AgZnGaSe3 [Cm] by r2SCAN+rVV10 → energy above hull 21 meV/atom, cohesive energy 3.26 eV/atom, density 5.58 g/cm³
monoclinic PdPtSn₂ [P2₁/m, #11] by r2SCAN meta-GGA → states at the Fermi level per eV per atom of its element (Pd 4d) 0.18, states at the Fermi level per eV per atom of its element (Pt 5d) 0.21, states at the Fermi level per eV per atom of its element (Sn 5s) 0.093, states at the Fermi level per eV per atom of its element (Sn 5p) 0.34
orthorhombic La₃YSe₄ [Cmmm, #65] by r2SCAN+rVV10 → bulk modulus 78 GPa
orthorhombic CrNi₅ [Cmmm, #65] by r2SCAN meta-GGA → interband ε2 (0.5 eV) 94, interband ε2 (0.75 eV) 76, interband ε2 (1 eV) 66, interband ε2 (1.25 eV) 53, interband ε2 (1.5 eV) 40, interband ε2 (2 eV) 26
SrPt3Cu2 [P6/mmm] by r2SCAN meta-GGA → formation energy -0.59 eV per atom
tetragonal Ti₅PdPt₂ [P4̄m2, #115] by r2SCAN meta-GGA → shear modulus 75.1 GPa, Young's modulus 198 GPa, Poisson ratio 0.32, density 9.79 g/cm³, hydrostatic bulk modulus 178 GPa, universal anisotropy index 0.20
MnScPaO6 [P312] by r2SCAN+U → hole mass (in the ab plane) 4.3 m_e, hole mass (along c) 1.2 m_e
monoclinic Sr₃Mg₇Ge₄ [C2/m, #12] by r2SCAN meta-GGA → interband ε2 (0.5 eV) 20, interband ε2 (0.75 eV) 20, interband ε2 (1 eV) 23, interband ε2 (1.25 eV) 17, interband ε2 (1.5 eV) 25, interband ε2 (2 eV) 20
orthorhombic Sr₂LaSi₄ [Immm, #71] by r2SCAN meta-GGA (remark: metallic, and in good metals electrons carry most of the heat) → bulk over shear modulus 1.40, longitudinal sound speed 5.29 km/s, transverse sound speed 3.20 km/s, mean sound speed 3.54 km/s, Debye temperature 361 K, minimum lattice thermal conductivity 0.77 W/(m K)
Hf2IrIn [P4/mmm] by r2SCAN meta-GGA → formation energy -0.59 eV per atom
orthorhombic CaSnSb [Cmcm, #63] by r2SCAN+rVV10 → width of hyperbolic range 0.00 eV, mean interband ε2 from 800 to 2500 nm 36
orthorhombic YAlSi [Cmcm, #63] by r2SCAN meta-GGA → absorption of a small sphere in water (400 to 700 nm) 11 μm²/μm³, absorption of a small sphere in water (700 to 1350 nm) 4.5 μm²/μm³